First-principles data

formula, space group, theory, directionally averaged hole effective mass (harmonic mean) [m_e]
K2LiAlP2, Ibam, HSE06, 1.825